Calculated properties

We ran MPB, on r2SCAN with the gap of HSE06 on Ra2La2O5 [Cmce, #64] and found that its shortest wavelength with anomalous dispersion in a waveguide is 593 nm.

We ran MPB, on r2SCAN+rVV10 with the gap of HSE06 on ZnIn2Te4 [I-4, #82] and found that its shortest wavelength with anomalous dispersion in a waveguide is 922 nm.

When In7Te10 [R32, #155] is calculated with MPB, on r2SCAN+rVV10 with the gap of HSE06, the shortest wavelength with anomalous dispersion in a waveguide is 944 nm.

When La2Be2O5 [C2/c, #15] is calculated with MPB, on r2SCAN with the gap of HSE06, the shortest wavelength with anomalous dispersion in a waveguide is 532 nm.

We ran MPB, on r2SCAN with the gap of HSE06 on KNaLaNbO5 [P4/nmm, #129] and found that its shortest wavelength with anomalous dispersion in a waveguide is 660 nm.

We ran MPB, on r2SCAN with the gap of HSE06 on tetragonal CaTiO3 [I4/mcm] and found that its shortest wavelength with anomalous dispersion in a waveguide is 673 nm.

When Zn4TeSe3 [R3m, #160] is calculated with MPB, on r2SCAN+rVV10 with the gap of HSE06 (remark: the shortest wavelength that was tried), the shortest wavelength with anomalous dispersion in a waveguide is 906 nm.

We ran MPB, on r2SCAN with the gap of HSE06 on BaTe3O7 [P2_1/c, #14] and found that its shortest wavelength with anomalous dispersion in a waveguide is 689 nm.